Computed values

Ge dangling bond (backed by two Si and one Ge) with N in place of the Ge near the interface of SiO2 on relaxed Si0.5Ge0.5(001), 0.9 Å from interface 1 on the Si<sub>0.5</sub>Ge<sub>0.5</sub> side by TASK (remark: one site in one model; the same calculation in HSE06 missed its lab check) -> ε(0/-2) − E<sub>VBM</sub>, Si<sub>0.5</sub>Ge<sub>0.5</sub> 0.86 eV